First-principles data

orthorhombic Rb₂SnSb₂ in Ibam, no. 72 by SevenNet-0+D3(BJ) (machine-learned potential) (remark: without LO-TO splitting) -> highest optical phonon frequency at Γ 155 cm⁻¹
trigonal CaCd₂P₂ in P3̄m1, no. 164, under biaxial strain of -1% in the (0001) plane by PBEsol (remark: without LO-TO splitting) -> highest optical phonon frequency at Γ 261 cm⁻¹
tetragonal CoNi₃ in I4/mmm, no. 139 by PET-OMat-S (machine-learned potential) (remark: without LO-TO splitting) -> highest optical phonon frequency at Γ 276 cm⁻¹
Sc3SbO3 in C2/m by PBEsol (remark: without LO-TO splitting) -> highest optical phonon frequency at Γ 560 cm⁻¹